Within r2SCAN+rVV10, HCl-covered tetragonal SrTiO3(001), TiO2-terminated, at 0.8 HCl per nm², starting from the bare surface (1.21 nm² supercell) (remark: from a provisional projection) is found to have a mean ICOHP of the intact back bonds to Sr, Ti before the modification (surface O bonded to 1 H of the added atoms) of -2.64 eV and a mean ICOHP of the intact back bonds to Sr, Ti after the modification (surface O bonded to 1 H of the added atoms) of -1.51 eV.